Compound  Space group  Method  Remark  Excess enthalpy over a mechanical mixture of P-4m2 Rb2SrCaAs2 and P-4m2 Cs2SrCaAs2 [meV per atom]
CsRb3Sr2Ca2As4  No. 42  PBEsol+D3(BJ)  doubtful: it includes the strain energy of another functional's geometry  1.351
CsRbSrCaAs2  No. 25  PBEsol+D3(BJ)  doubtful: it includes the strain energy of another functional's geometry  2.819
Cs3RbSr2Ca2As4  No. 42  HSE06 hybrid DFT  doubtful: it includes the strain energy of another functional's geometry  1.412